First-principles data

LAK ΔSCF on r²SCAN geometries gives an O atom (neighbours Ga at 1.83 Å (which has 4 O), Ga at 1.86 Å (3 O), In at 2.21 Å (6 O); 2.3 Å from the defect) at an O vacancy (charge 0; the missing O was bonded to 3 Ga; nearest metals Ga at 1.6 Å, Ga at 1.7 Å, Ga at 2.4 Å, Ga at 2.8 Å and Ga at 3.2 Å) in amorphous In-Ga-Zn oxide (In:Ga:Zn = 1:4:1) (remark: not checked against measurements; a learned potential made the glass) an O 1s BE shift vs. mean O BE of the defect-free film of -0.01 eV.
r²SCAN ΔSCF gives a P atom occupying a Si lattice site next to a N atom occupying an O lattice site (PSi–NO) in α-quartz SiO2 [P3221] (charge 0, atom: O with 1 P at 1.58 Å and 1 Si at 1.65 Å, 1.6 Å from the defect) (remark: such values missed their lab check) an O 1s core-electron binding energy shift (ΔCEBE) relative to the pristine lattice of 0.64 eV, an initial-state component of the oxygen 1s XPS chemical shift, referenced to the defect-free host of 0.78 eV and a final-state contribution to the O 1s core-level shift relative to the perfect crystal of -0.14 eV.
r²SCAN ΔSCF gives an O atom (neighbours Ga at 1.77 Å (which has 3 O), Ga at 1.80 Å (4 O); 2.88 Å from the defect) at an O vacancy holding two H (charge 0; as two H on metals; the missing O was bonded to 2 Ga and 2 Zn; nearest metals Ga at 1.9 Å, Zn at 2.3 Å, Zn at 2.7 Å, Zn at 3.0 Å and Ga at 3.0 Å) in amorphous gallium-zinc oxide (1:1 Ga:Zn) (remark: not checked against measurements; a learned potential made the glass) an O 1s BE shift vs. mean O BE of the defect-free film of -0.92 eV.
HSE06 ΔSCF on r²SCAN geometries predicts that an O atom (neighbours Ga at 1.80 Å (which has 4 O), Zn at 1.94 Å (4 O), In at 2.12 Å (5 O); 2.45 Å from the defect) at interstitial H (charge -1; as H on metal; nearest metals Ga at 1.6 Å, Ga at 2.1 Å, Ga at 3.1 Å, In at 3.2 Å and In at 3.2 Å) in a-InGaZnO (In:Ga:Zn = 3:1:1) (remark: not checked against measurements; a learned potential made the glass; usually not the lowest form at this charge; without the cell's charged background, about 0.2 eV higher per unit of positive charge) has an O 1s BE shift vs. mean O BE of the defect-free film of -0.47 eV.
r²SCAN ΔSCF predicts that Ge on Al's site next to interstitial O in alpha-Al2O3 [R-3c] (charge -3, atom: O with 4 Al at 1.88 to 1.92 Å and 4 O at 2.12 to 2.44 Å, part of the defect) (remark: such values missed their lab check) has an O 1s core-electron binding energy shift (ΔCEBE) relative to the pristine lattice of -2.50 eV, an initial-state component of the oxygen 1s XPS chemical shift, referenced to the defect-free host of -2.45 eV and a final-state contribution to the O 1s core-level shift relative to the perfect crystal of -0.05 eV.
PBEsol ΔSCF on r²SCAN+rVV10 geometries gives an O atom (bonded to H and C; donating an H bond to F) of intact adsorbed HCOOH on fluorinated monoclinic HfO2(-111), with 18.3 F per nm² (coverage 0.76 per nm²) (remark: not checked against measurements; the surface is metastable, as it has a lower form; a bond of the surface opens) an O 1s core-level shift with respect to the O atom bound to H and C in gaseous HCOOH of 0.10 eV.
r²SCAN ΔSCF on HSE06+D3(BJ) geometries predicts that an O atom (bonded to 1 H at 0.96 Å and 1 Si at 1.61 Å with an angle of 120°; 3.3 Å into the amorphous SiO2 from the interface) in a stack of SiO2 (amorphous) on MoS2 (monolayer) (remark: atoms' shifts narrowly missed their lab check; one small model of the interface) has an O 1s binding energy shift relative to the average inside the amorphous SiO2 of 0.53 eV.
r²SCAN ΔSCF gives an O atom (of a hydroxyl; neighbours In at 2.14 Å (which has 5 O), In at 2.35 Å (6 O), In at 2.41 Å (6 O); H at 0.976 Å; 0.98 Å from the defect) at interstitial H (charge -1; as a hydroxyl; nearest metals In at 2.4 Å, In at 2.6 Å, Zn at 2.6 Å, In at 2.6 Å and In at 3.3 Å) in a-InGaZnO (In:Ga:Zn = 2:1:1) (remark: a learned potential made the glass; it may ionize in a larger cell; metals trap two of the electrons, and in HSE06 such forms are almost never as stable as charge +1; without the cell's charged background, about 0.2 eV higher per unit of positive charge) an O 1s BE shift vs. mean O BE of the defect-free film of 0.80 eV.
PBEsol ΔSCF on r²SCAN geometries predicts that an O self-interstitial next to a Ga atom occupying an In lattice site (O_i–Ga_In) in bixbyite In2O3 [Ia-3] (charge 0, on the In site with 6 O at 2.13 to 2.23 Å, atom: O with 1 O at 1.49 Å, 1 Ga at 1.91 Å and 1 In at 2.27 Å, part of the defect) (remark: such values missed their lab check) has an O 1s core-electron binding energy shift (ΔCEBE) relative to the pristine lattice of 1.64 eV.
LAK ΔSCF on r²SCAN geometries predicts that an O atom (of a hydroxyl; neighbours Ga at 1.90 Å (which has 4 O), In at 2.25 Å (6 O); H at 0.988 Å; 0.99 Å from the defect) at interstitial H (charge -1; as a hydroxyl; nearest metals Ga at 2.4 Å, In at 2.6 Å, Ga at 2.7 Å, Zn at 2.8 Å and In at 3.3 Å) in amorphous InGaZnO4 (remark: a learned potential made the glass; it may ionize in a larger cell; metals trap two of the electrons, and in HSE06 such forms are almost never as stable as charge +1; without the cell's charged background, about 0.2 eV higher per unit of positive charge) has an O 1s BE shift vs. mean O BE of the defect-free film of 1.52 eV.
r²SCAN ΔSCF gives a Sn vacancy next to a Ta atom occupying a Sn lattice site (VSn–TaSn) in tetragonal rutile SnO2 (charge -3, atom: O with 1 Ta at 1.83 Å and 1 Sn at 1.99 Å, 1.8 Å from the defect) (remark: such values missed their lab check) an O 1s core-electron binding energy shift (ΔCEBE) relative to the pristine lattice of -1.54 eV, an initial-state component of the oxygen 1s XPS chemical shift, referenced to the defect-free host of -1.46 eV and a final-state contribution to the O 1s core-level shift relative to the perfect crystal of -0.08 eV.
LAK ΔSCF on r²SCAN geometries gives an O atom (neighbours Ga at 1.84 Å (which has 4 O), Zn at 2.11 Å (4 O), Zn at 2.17 Å (4 O), In at 2.19 Å (5 O)) in a-InGaZnO (In:Ga:Zn = 1:3:6) (defect-free, melt-quenched sample 1) (remark: not checked against measurements; a learned potential made the glass) an O 1s BE shift vs. mean O BE of the defect-free film of -0.06 eV.